Calculated properties

InCo3Sc2 (space group P63/mmc, hexagonal)
functional: PBEsol
net magnetic moment: 0.3 μB per atom

Ni9PtFe2 (space group P4/mmm, tetragonal)
functional: r2SCAN
net magnetic moment: 1.1 μB per atom